Within rev-vdW-DF2//r2SCAN+rVV10, the reaction Hf* + 4 Cl* + 2 CF3COOH(g) → Hf vacancy + HfCl2(CF3COO)2(g) + 2 HCl(g) at a top Hf atom (originally bonded to 4 O and 3 Cl) on Cl-terminated m-HfO2(-111) (9.2 Cl nm⁻²) (simulation cell with a 1.31 nm² cross-section parallel to the surface) (remark: r2SCAN+rVV10 missed its lab check on which materials etch; includes the strain of a crowded layer; may include a rearrangement of the surface) is found to have a ΔE_rxn per atom removed (overall reaction) of 0.95 eV.
Within DFT-HSE06, gallium interstitial near the heterointerface of an amorphous HfO2 film on amorphous In3GaZn2O8 (3.5 Å into the amorphous HfO2 from interface 1, bonded to 5 O at charge +3, bonded to 1 Hf + 3 O at charge +1) (remark: one site in one model; this method missed its lab check) is found to have an a_iso (69Ga, atom with the most spin, q = +2) of 4071.6 MHz.
SiH3N(CH3)2 adsorbed on Si-terminated Mo3Si(110) precovered with 8.9 Cl per nm² (1.35 nm² of surface per periodic cell) was studied in rev-vdW-DF2 (remark: this method missed its lab check on clean surfaces; it binds differently on the clean surface), where its E_ads − E_ads(clean surface), positive if weaker equals 1.83 eV.
A Zn atom (bonded to 4 O; 3.49 Å from the defect) at interstitial H (charge -1; as a hydroxyl; nearest metals In at 2.6 Å, In at 2.8 Å, In at 2.8 Å, In at 2.8 Å and In at 3.2 Å) in amorphous ternary oxide containing indium and zinc in a mole ratio of 2 to 1 was studied in HSE06 on r2SCAN geometries (remark: such values missed their lab check; a learned potential made the glass; it may ionize in a larger cell; metals trap two of the electrons, and in HSE06 such forms are almost never as stable as charge +1; includes a lasting rearrangement of the glass), where its ⁶⁷Zn quadrupole coupling C_Q (eQV_zz/h) equals 27.7 MHz.
Within PBEsol ΔSCF on r2SCAN+rVV10 geometries, a C atom (bonded to 3 H and C) of intact adsorbed EtNH2 on clean Si(100)-p(2×2) with buckled dimers (adsorbed at a surface density of 0.85 × 10¹⁴ per cm²) (remark: not checked against measurements) is found to have a core-level C 1s binding-energy shift (relative to C bonded to 3 H and C in gaseous EtNH2) of 0.16 eV.
Within DFT-HSE06, Al on Si's site near the interface of SiO2 on Si3N4 (1.1 Å into the amorphous SiO2 from interface 2, at a site bonded to 1 N + 3 O, Fermi level at the VBM of amorphous Si3N4, against fcc Al and Si) (remark: one site in one model; a hybrid's energy for a metal is a doubtful reference; not checked against measurements) is found to have a formation energy for a defect charge of 0 of 1.54 eV and a formation energy for a defect charge of -1 of 1.70 eV.
An N atom (in a molecule with no bond to the surface; bonded to 2 C and Hf; one of 4 alike) of intact adsorbed Hf(NEt2)4 on hydroxylated α-Al2O3(0001), with 15.3 bridging OH per nm² (coverage 0.73 per nm²) was studied in HSE06 ΔSCF on r2SCAN+rVV10 geometries (remark: its lab check passed, but had no case like this), where its N 1s core-level binding energy (CLBE, from the surface's pre-adsorption vacuum level, aligned to one measured peak) equals 401.93 eV.
Within DFT-HSE06, the As–Ga complex (As_{Ga}–Ga_{As}) in zinc-blende gallium arsenide (F-43m) (charge -1, spin 1/2, about C3v symmetry, nucleus: Ga with 3 Ga at 2.39 Å and 1 As at 2.49 Å, part of the defect, 4.03 Å from the atom with the most spin) (remark: this charge is never the stable one; the isotropic part lacks core polarization) is found to have a ⁶⁹Ga principal hyperfine coupling constant (smallest in magnitude) of -1.68 MHz, a ⁶⁹Ga principal hyperfine coupling constant (second largest in magnitude) of -29.8 MHz and a largest-magnitude principal value of the ⁶⁹Ga hyperfine tensor of -29.8 MHz.
An O atom (bonded to 3 Ga; 2.76 Å from the defect) at an O vacancy holding one H (charge -1; as H on metal; the missing O was bonded to 2 In and 2 Ga; nearest metals In at 1.8 Å, Ga at 2.0 Å, In at 2.1 Å, Ga at 2.5 Å and Ga at 3.7 Å) in amorphous ternary oxide containing indium and gallium in a mole ratio of 1 to 2 was studied in HSE06 on r2SCAN geometries (remark: such values missed their lab check; a learned potential made the glass; metals trap two of the electrons, and in HSE06 such forms are almost never as stable as charge +1), where its ¹⁷O quadrupolar coupling constant C_Q equals 3.88 MHz.
Within rev-vdW-DF2 with HSE06 band edges, Ba on In's site in InAlP2 (P-4m2) (with the pure elements as reservoirs) (remark: not converged with the cell's size; not checked against measurements) is found to have a formation energy with the Fermi level at midgap of 0.85 eV and a defect charge state q (E_F at midgap) of -1 e.
the dissociation of adsorbed AlH(CH3)2 into adsorbed AlH(CH3) and CH3 on the Al/Rh-terminated RhAl(110) surface bearing 3.0 PF3 per nm² (1.01 nm² of surface per periodic cell) was studied in harmonic transition-state theory on optB88-vdW//rev-vdW-DF2 (remark: the same calculation in rev-vdW-DF2 missed its lab check on clean surfaces' barriers; a bond is so stretched that an adsorbate may be little more than its pieces; the layer rearranges into a higher form than its reference, and a lower one may exist), where its log10 of the site-normalized backward rate constant in s⁻¹ at unit coverages, 300 °C equals 6.5.
Within transition-state theory on RPBE//r2SCAN+rVV10, the reaction In-O-H* + SiCl4 → In-O-SiCl3* + HCl (next cycle's ligand exchange; following O-H* + InMe3 → O-InMe2* + CH4 and then O-InMe2* + H2O → O-InMe(OH)* + CH4 and then O-InMe(OH)* + H2O → O-In(OH)2* + CH4; the grafted In is bonded to one O and one OH of the surface) on (101) surface of α-cristobalite SiO2 with 4.9 Q³ silanols per nm² (calculated in a cell of 1.63 square nanometers) (remark: r2SCAN+rVV10 missed its lab check on barriers; a lower path may exist; other bonds change too; the starting surface has a lower form) is found to have a lg(k/s⁻¹) from an intermediate at 300 °C of 3.8 and a lg(k/s⁻¹) from an intermediate at 400 °C of 5.1.
a free-standing (0001) film of 10 cation layers cut from wurtzite (P63mc) ZnO (2×2 cell, with 1 × (O²⁻ added on the positive face and O²⁻ taken off on the negative face) per 36 Å² cell) was studied in r2SCAN+rVV10 (remark: not checked against measurements; the relaxation didn't fully converge), where its interplanar spacing of cation planes 1 and 2, indexed from the surface the polarization points toward equals 2.604 Å, its interplanar spacing of cation planes 2 and 3, indexed from the surface the polarization points toward equals 2.598 Å, its interplanar spacing of cation planes 3 and 4, indexed from the surface the polarization points toward equals 2.606 Å, its interplanar spacing of cation planes 4 and 5, indexed from the surface the polarization points toward equals 2.605 Å, its interplanar spacing of cation planes 5 and 6, indexed from the surface the polarization points toward equals 2.604 Å and its interplanar spacing of cation planes 6 and 7, indexed from the surface the polarization points toward equals 2.606 Å.
Within harmonic transition-state theory on optB88-vdW//rev-vdW-DF2, the reaction HCOOH* → HCO* + OH* on Ru(0001) precovered with 5.9 CO per nm² (1.02 nm² cell) (remark: the same calculation in rev-vdW-DF2 missed its lab check on clean surfaces' barriers) is found to have a log10(k_f/s⁻¹) at 200 °C of 8.6, a log10(k_f/s⁻¹) at 300 °C of 9.3 and a log10(k_f/s⁻¹) at 400 °C of 9.8.
The S–Ti complex (S_{C}–Ti_{Si}) in 4H-silicon carbide (P63mc) (4H polytype, charge +2, on the C site with 4 Si at 1.89 Å and the Si site with 4 C at 1.88 to 1.89 Å, atom: Ti with 4 C at 1.97 to 2.25 Å, 1 S at 2.46 Å and 3 Si at 2.62 Å, part of the defect) was studied in HSE06 ΔSCF on r2SCAN geometries (remark: such values missed their lab check, which had only other elements), where its Ti 2p BE shift referenced to the titanium-on-silicon defect with charge 0 equals 0.68 eV.
An In atom (bonded to 5 O; 3.83 Å from the defect) at an O vacancy holding one H (charge -1; as H on metal; the missing O was bonded to 1 In, 1 Ga and 2 Zn; nearest metals Ga at 1.8 Å, Zn at 2.1 Å, In at 2.4 Å, Zn at 2.7 Å and Ga at 3.2 Å) in amorphous In-Ga-Zn oxide (In:Ga:Zn = 3:2:1) was studied in DFT-r2SCAN (remark: such values missed their lab check, which had only other elements; a learned potential made the glass; it may ionize in a larger cell; metals trap two of the electrons, and in HSE06 such forms are almost never as stable as charge +1; the sign means little, as η is near 1), where its quadrupole coupling constant C_Q of ¹¹⁵In equals 269 MHz and its asymmetry parameter η of the electric field gradient tensor equals 0.92.